Computed values

- SrMgGa2 (No. 62): r2SCAN meta-GGA volume 25 Å³/atom
- WAs2O8 (C2/m): r2SCAN+rVV10 volume 13 Å³/atom